Within learned potential, on a structure that it relaxed and DFT didn't, the (010) facet of orthorhombic Co5Ga2C (cobalt gallium carbide) (space group No. 65) (slab: large) is found to have a COOH adsorption energy E_ads by machine-learned force field (MLFF-optimised geometry, not re-optimised with DFT) of -0.70 eV, a HCOO adsorption energy E_ads by machine-learned force field (MLFF-optimised geometry, not re-optimised with DFT) of -0.88 eV and an adsorption energy of COOH relative to that of HCOO from a machine-learned interatomic potential (geometry optimized with the potential, not with DFT) of 0.18 eV.